| crystal | space group | method | remark | ΔH_mix relative to PbSe2 (I4/mcm) and PbS2 (I4/mcm) [meV atom⁻¹] |
|---|---|---|---|---|
| ordered PbSe1.5S0.5 | Fmm2 | PET-MAD-S 1.6 (machine-learned potential) | doubtful: the cell and its end members may not have kept one structure | 13.22 |
| ordered PbSe0.5S1.5 | Fmm2 | DFT-r2SCAN | doubtful: the cell and its end members may not have kept one structure | 10.71 |